amorphous In-Ga-O with In:Ga = 1:1, Ga atom (bonded to 4 O at 1.86 to 1.96 Å), defect-free, quenched sample 8
functional: LAK on r2SCAN geometries
remark: such values missed their lab check; a learned potential made the glass
⁷¹Ga quadrupolar coupling constant C_Q: 19.6 MHz

amorphous 1:2:1 indium-gallium-zinc oxide, Ga atom (bonded to 5 O at 1.86 to 1.96 Å), defect-free, quenched sample 5
functional: r2SCAN with semicore states
remark: such values missed their lab check; a learned potential made the glass
⁷¹Ga quadrupolar coupling constant C_Q: 8.8 MHz

As-site Ga near the Al2O3/GaAs(001) interface with arsenic-terminated GaAs, 1.5 Å into the GaAs from interface 2, the lower As-terminated (001) face of GaAs against Al2O3, at a site bonded to 1 Al + 1 As + 2 Ga
functional: HSE06
remark: one site in one model; shallow levels aren't counted; includes a wider rearrangement of the stack
charge state with minimum formation energy at the GaAs VBM: 2 e
thermodynamically stable charge state at EF = E_CBM in GaAs: -2 e

the aqueous conversion of [Ge(C2H2O3)(OH)3]⁻ (trigonal bipyramidal, singlet, ligand bound by 1 alcohol O and 1 carboxyl O) to [Ge(C2H3O3)(OH)4]⁻ (trigonal bipyramidal, singlet, ligand bound by 1 carboxyl O, protonated at alcohol O), balanced by liquid water; ligand, in any protonation state: glycolate
functional: ωB97M-V/SMD//B3LYP-D4 with no outer waters
remark: not checked against measurements
ΔG°(25 °C): 29.5 kJ/mol

chd* → cyclo[CH2CHCHCHCHCH]* + H* on Rh(111) at a PF3 precoverage of 3.0 nm⁻², 1.01 nm² cell, chd: 1,3-cyclohexadiene
functional: RPBE//rev-vdW-DF2
remark: the saddle is mainly another motion than the bond's breaking
Ea from the adsorbed reactant: 0.42 eV

H/Si0.5Ge0.5(100)-(2×1) with two H per dimer (one on each atom), band of the torsion of CH3 bonded to C (mixed with the motion of the slab's own bonds; one mode per cell) at the reacting site after the step Si-H* + Hf(NEtMe)4 → Si-Hf(NEtMe)3* + HNEtMe, 1.2 nm² cell
functional: r2SCAN+rVV10
remark: not checked against measurements; one random arrangement of the alloy; the product may have lower forms; less sure, as it couples to atoms that were held
IR intensity per cell with the field normal to the surface: 0.0 km/mol

Ta4N5 [I4/m], solute K atoms, rich limits set by the pure elements or spontaneous vacancies, ignoring other compounds
functional: optB86b-vdW on r2SCAN geometries
remark: not checked against measurements
activation energy for interstitial diffusion at equilibrium under Ta-rich conditions, referenced to the most stable site: 5.44 eV
activation energy for interstitial diffusion at equilibrium under N-rich conditions, referenced to the most stable site: 6.60 eV

ZnO (P63mc) with V on 6.25% of the Zn sites (2.6×10²¹ cm⁻³), periodic array of neutral dopants, at the undoped r2SCAN lattice, no spin-orbit coupling
functional: r2SCAN
remark: not checked against measurements
Ē(third-lowest majority-spin V d level, CB) − E_VBM: 3.74 eV
bottom of the third-lowest majority-spin V d level in the conduction band (above the valence band edge): 3.59 eV
top of the third-lowest majority-spin V d level in the conduction band (above the valence band edge): 4.05 eV
filling of the third-lowest conduction-band V d level (majority spin): 0.0 %
share on V of the third-lowest majority-spin V d level in the conduction band: 71 %

amorphous 1:4:1 indium-gallium-zinc oxide, O atom (bonded to 3 Ga at 1.84 to 1.98 Å), defect-free, quenched sample 6
functional: LAK on r2SCAN geometries
remark: such values missed their lab check; a learned potential made the glass; the sign means little, as η is near 1
¹⁷O NMR quadrupolar coupling parameter C_Q: -3.61 MHz

Si(111)-(2×2) adatom/rest-atom model + 7.8 HF/nm² (adsorbed on the bare surface), 1.53 nm² cell
functional: RPBE//r2SCAN+rVV10
remark: a rebuilt layer, which a real surface needn't reach; r2SCAN+rVV10 missed its lab check on level shifts
vacuum level offset between the modified and unmodified surfaces (modified minus unmodified), referenced to the bulk-like region of the slab: 0.96 eV

gaseous SnEt, name: ethyltin
functional: binary-encounter-Bethe (BEB) theory on G0W0 levels//ωB97X-D3(BJ)
remark: not checked against measurements
total ionization cross section at an incident electron energy of 50 eV: 11.5 Å²
total ionization cross section at an incident electron energy of 70 eV: 11.4 Å²
total ionization cross section at an incident electron energy of 100 eV: 10.5 Å²
total ionization cross section at an incident electron energy of 200 eV: 7.75 Å²
total ionization cross section at an incident electron energy of 500 eV: 4.31 Å²
total ionization cross section at an incident electron energy of 1000 eV: 2.56 Å²

reaction ScI* + H* → Sc* + HI* on Sc/Si-terminated ScSi(010) (axes c < a < b)
functional: optB88-vdW//rev-vdW-DF2
remark: this method puts whole depositions too far uphill
ΔE of reaction with adsorbates at infinite separation: 2.87 eV